Computed values

* one H atom on free-standing monolayer h-BN with a four-atom hole (one B and its three neighbours): rev-vdW-DF2 on r2SCAN+rVV10 geometries (remark: r2SCAN+rVV10 missed the one such barrier measured; bonds of the sheet break open; partly strain, at r2SCAN+rVV10's lattice constant) TS energy for crossing the sheet (free-atom reference) -1.48 eV, relative energy at the transition state for passing through the sheet (reference ½ H$_2$) 0.94 eV, penetration TS energy referenced to an adatom on the defect-free sheet -1.41 eV